Crystal	System	Method	Remark	Core-level Hf 4f7/2 binding energy (from the vacuum level of the adsorbate-free surface, calibrated to one measured line) [eV]
bare monoclinic HfO2(001)	surface Hf atom (bonded to 4 O, and to N of the adsorbate; 0.8 Å below the adsorbate-free surface's top heavy atom) beside intact adsorbed pyridine, coverage 0.95 per nm²	HSE06 ΔSCF on r2SCAN+rVV10 geometries	its lab check passed, but had no case like this; the surface is metastable, as it has a lower form; its calibration, in a metal, may not carry over; a bond of the surface opens; less sure for a transition metal in a compound	22.18